Calculated properties

Within LDA, TaMo₂ReS₈ (space group P2/m, monoclinic) is found to have a D(E) averaged from about 0.4 eV below to about 0.4 eV above E_F of 0.589 states/eV per atom.
Nb₃VSe₄Te₄ (space group P3m1, trigonal) was studied in PBE+D3(BJ) (remark: doubtful), where its D(E) averaged from about 0.4 eV below to about 0.4 eV above E_F equals 0.713 states/eV per atom and its spin polarization P close to the Fermi level equals -3.58 %.
Within r2SCAN, CdPbAs₂ (space group Aem2, orthorhombic) is found to have a D(E) averaged from about 0.4 eV below to about 0.4 eV above E_F of 0.134 states/eV per atom.
Within PBE+D3(BJ), Hf3Nb2Se8Te2 (space group P3m1) is found to have a D(E) averaged from about 0.4 eV below to about 0.4 eV above E_F of 0.411 states/eV per atom.
CoPt₂Ni₃Si₆ (space group P4mm, tetragonal) (+1% biaxial strain parallel to (001), zero out-of-plane strain) was studied in PBEsol, where its D(E) averaged from about 0.4 eV below to about 0.4 eV above E_F equals 0.304 states/eV per atom, its total energy per atom referenced to zero strain equals 3.060 meV/atom and its ⟨σ_∥⟩ (tension positive) equals 3.968 GPa.
Within PBE, HfZr5N6 (space group P2/m) is found to have a D(E) averaged from about 0.4 eV below to about 0.4 eV above E_F of 0.317 states/eV per atom.
MoReS₂Te₂ (space group Imm2, orthorhombic) was studied in r2SCAN, where its D(E) averaged from about 0.4 eV below to about 0.4 eV above E_F equals 0.408 states/eV per atom.
ordered Ge₀.₈₇₅Si₀.₁₂₅C (space group P3m1, trigonal) (-0.8% (0001) biaxial strain) was studied in rev-vdW-DF2, where its D(E) averaged from about 0.4 eV below to about 0.4 eV above E_F equals 0.170 states/eV per atom, its total energy per atom referenced to zero strain equals 1.768 meV/atom and its ⟨σ_∥⟩ (tension positive) equals -2.808 GPa.
Co₂Si (space group Pnma, orthorhombic) (ferromagnetic order) was studied in r²SCAN+rVV10, where its D(E) averaged from about 0.4 eV below to about 0.4 eV above E_F equals 0.636 states/eV per atom, its spin polarization P close to the Fermi level equals -37.41 % and its maximum spin magnetic moment on a single atom equals 1.084 μ_B.
Within r²SCAN+rVV10, Nb₅N₆ (space group P6₃/mcm, hexagonal) (remark: doubtful) is found to have a D(E) averaged from about 0.4 eV below to about 0.4 eV above E_F of 0.279 states/eV per atom.
Mo₆SnS₈ Chevrel phase was studied in PBEsol (remark: doubtful), where its D(E) averaged from about 0.4 eV below to about 0.4 eV above E_F equals 0.471 states/eV per atom.
AuCu₂Sn₃ (space group P3̄m1, trigonal) was studied in PW91, where its D(E) averaged from about 0.4 eV below to about 0.4 eV above E_F equals 0.350 states/eV per atom.
Within PBE, Zr2Ti2Pt3Si5 (space group C2) is found to have a D(E) averaged from about 0.4 eV below to about 0.4 eV above E_F of 0.622 states/eV per atom.
Within optB88-vdW, TaWMo₂Se₈ (space group Pmm2, orthorhombic) (-1.2% (010) biaxial strain) (remark: doubtful) is found to have a D(E) averaged from about 0.4 eV below to about 0.4 eV above E_F of 0.282 states/eV per atom.
Within LDA, HfW₂TaSi₄ (space group Pm, monoclinic) is found to have a D(E) averaged from about 0.4 eV below to about 0.4 eV above E_F of 0.497 states/eV per atom.
Within rev-vdW-DF2, TiMo3Se3Te5 (space group P3m1) (-3% biaxial strain in the (0001) plane) is found to have a D(E) averaged from about 0.4 eV below to about 0.4 eV above E_F of 0.371 states/eV per atom and a ⟨σ_∥⟩ (tension positive) of -4.611 GPa.